hydroxylated monoclinic HfO2(-111), with 2.3 terminal OH and 2.3 bridging OH per nm², tricarbonyl(trimethylenemethane)ruthenium adsorbed, 1.31 nm² cell / transition-state theory on rev-vdW-DF2//r2SCAN+rVV10 (remark: not checked against measurements) / Arrhenius activation energy of molecular desorption (250 °C): 0.56 eV / log10 of the rate constant of molecular desorption in s⁻¹ (150 °C): 11.2 / log10 of the rate constant of molecular desorption in s⁻¹ (250 °C): 12.5
amorphous SiO2 surface bearing 4.1 OH groups per nm², tricarbonyl(trimethylenemethane)ruthenium adsorbed on a full inhibitor layer of phenol (bound by phenol + OH* → C6H5O* + H2O; 4.1 per nm²), less one molecule per cell,, slab cell with a surface area of 1.45 nm² / HSE06-D3(BJ)//r2SCAN+rVV10 (remark: not checked against measurements; one patch of a glass that a learned potential made; the slab has a lower form) / molecular adsorption energy (negative if bound): -0.67 eV